Simulation summary

| Compound | Space group | System | Theory | Remark | Surface formation energy [J m-2] |
|---|---|---|---|---|---|
| TaPt2Pd | Pmmn | (001) surface, 14.5 Å film | HSE | doubtful: it includes the strain energy of another functional's geometry | 1.95 |
| hexagonal SnTe(11-20) slab | P6_3/mmc | 10.8 Å film | MACE-MPA-0 (machine-learned potential) | - | 0.26 |
| triclinic Sr2GeAsSb(010) slab | P-1 | 14.0 Å film | PET-OMat-S (machine-learned potential) | - | 0.19 |
| CdGaAsS | R3m | (11-20) surface, 8.1 Å film | LDA | doubtful: it includes the strain energy of another functional's geometry | 0.69 |
| orthorhombic ZnInNO(100) slab | Pca2_1 | 14.7 Å film | HISS | doubtful: it includes the strain energy of another functional's geometry | 1.27 |
| Ta2AuAl | I4/mmm | (100) surface, 7.8 Å film | r²SCAN | - | 2.31 |
| trigonal Cu4Zn3Al2(10-10) slab | P-3m1 | 7.2 Å film | PET-OMat-S (machine-learned potential) | doubtful: the cells may differ in a second way, such as a distortion that only some of them made, so their differences needn't come from the stated change | 0.95 |
| tetragonal Pt4Pd5Ge4(101) slab | I4/m | 7.4 Å film | GGA-PBEsol | - | 1.34 |
| tetragonal SrNi2Ge2(101) slab | I4/mmm | 15.3 Å film | r2SCAN+rVV10 | - | 1.26 |
| tetragonal NbV4Fe5(110) slab | P4/mmm | 7.9 Å film | PET-OMat-S (machine-learned potential) | - | 2.48 |
| orthorhombic YNiCu(100) slab | Pmma | 10.0 Å film | WC | doubtful: it includes the strain energy of another functional's geometry | 1.77 |
| orthorhombic Hf6CuZn5(001) slab | Immm | 20.7 Å film | SevenNet-0 (machine-learned potential) | - | 1.59 |